Computed values

At the PBEsol level, triclinic La8CuSn2 [#2] shows an a-axis length of 5.316 Å, a lattice parameter b of 6.810 Å, a c lattice constant of 10.03 Å, a ρ of 7.100 g/cc, a ⟨dNN⟩ of 3.105 Å and a minimum distance between any two atoms of 2.957 Å.